According to PW6B95-D3(BJ)//ωB97X-D3(BJ), the product-side complex on the gas-phase ligand-exchange pathway from MoO₂Cl₂ + SiH(CH₃)₃ to MoH(O)₂Cl + SiCl(CH₃)₃ (S = 0) (remark: not checked against measurements) has a H(298 K) − ΣH(free reactants, 298 K) of -10.4 kJ mol⁻¹.
According to r²SCAN-D4//ωB97X-D3(BJ), the reactant complex of the gas-phase reaction HfCpCl3 + SiH(NH2)3 → HfHCpCl2 + SiCl(NH2)3 (singlet; second reactant: a molecular model of a hydride on nitride; surface modeled: silicon nitride) (remark: not checked against measurements) has a H(298 K) − ΣH(free reactants, 298 K) of -60.3 kJ mol⁻¹.
According to PW6B95-D3(BJ)//ωB97X-D3(BJ), the reactant complex of the gas-phase silylation AlF3 + SiH4 → Al(SiH3)F2 + HF (singlet) (remark: not checked against measurements) has a H(298 K) − ΣH(free reactants, 298 K) of -34.7 kJ mol⁻¹.
According to PW6B95-D3(BJ)//ωB97X-D3(BJ), the pre-reaction complex for the gas-phase abstraction reaction YCl₃ + H → YCl₂ + HCl (spin-1/2 state) (remark: not checked against measurements) has a H(298 K) − ΣH(free reactants, 298 K) of -19.1 kJ mol⁻¹.
According to ωB97M-V//ωB97X-D3(BJ), the product complex of the gas-phase reaction Hf(CH3O)3Cp + HOSiH2OSiH2OH → Hf(OSiH2OSiH2OH)(CH3O)3 + CpH (singlet; path: direct proton transfer from the second OH; second reactant: a molecular model of a pair of neighbouring silanols; surface modeled: silica) (remark: not checked against measurements) has a H(298 K) − ΣH(free reactants, 298 K) of -84.2 kJ mol⁻¹.
According to r²SCAN-D4//ωB97X-D3(BJ), the reactant complex of the gas-phase protolysis MoO2Br2 + HN(CH3)2 → MoO2(N(CH3)2)Br + HBr (S = 0) (remark: not checked against measurements) has a H(298 K) − ΣH(free reactants, 298 K) of -85.2 kJ mol⁻¹.
At the PBE0-D3(BJ)//ωB97X-D3(BJ) level, the pre-reactive complex for the protonolysis reaction TaCl₅ + HCOOH → Ta(HCOO)Cl₄ + HCl in the gas phase (S = 0) (remark: not checked against measurements) shows a H(298 K) − ΣH(free reactants, 298 K) of -82.1 kJ mol⁻¹.
According to PBE0-D3(BJ)//ωB97X-D3(BJ), a reaction intermediate of IrCl₃(g) + SiH₄(g) → Ir(SiH₃)Cl₂(g) + HCl(g) (triplet, whose only reacting bonds are the old Ir-Cl and the new Ir-Si) (remark: not checked against measurements; strong spin-orbit coupling is left out) has a H(298 K) − ΣH(free reactants, 298 K) of -106.8 kJ mol⁻¹.
At the r²SCAN-D4//ωB97X-D3(BJ) level, the reactant complex of the gas-phase reaction Si(CH3)3(N(CH3)2) + Si(OH)(OSiH3)3 → Si(OH)(CH3)3 + Si(OSiH3)3(N(CH3)2) (singlet; second reactant: a molecular model of a lone silanol; surface modeled: silica) (remark: not checked against measurements) shows a H(298 K) − ΣH(free reactants, 298 K) of -54.2 kJ mol⁻¹.
According to ωB97M-V//ωB97X-D3(BJ), the reactant complex of the gas-phase ligand exchange Ni(acac)2 + AlCl3 → Ni(acac)Cl + Al(acac)Cl2 (triplet; acac: acetylacetonate) (remark: not checked against measurements; a ground state's spin is unsure) has a H(298 K) − ΣH(free reactants, 298 K) of -172.6 kJ mol⁻¹.
According to PBE0-D3(BJ)//ωB97X-D3(BJ), the entrance-channel complex of the gas-phase Al(CH₃)₃ + SiH(OSiH₃)₃ → AlH(CH₃)₂ + Si(CH₃)(OSiH₃)₃ reaction (singlet; second reactant: a molecular model of a hydride; surface modeled: silica) (remark: not checked against measurements) has a H(298 K) − ΣH(free reactants, 298 K) of -58.4 kJ mol⁻¹.
At the ωB97M-V//ωB97X-D3(BJ) level, the entrance-channel complex of the gas-phase PtCl₂(CO)₂ + BH₃ → PtHCl(CO)₂ + BH₂Cl exchange reaction (S = 0) (remark: not checked against measurements) shows a H(298 K) − ΣH(free reactants, 298 K) of -37.4 kJ mol⁻¹.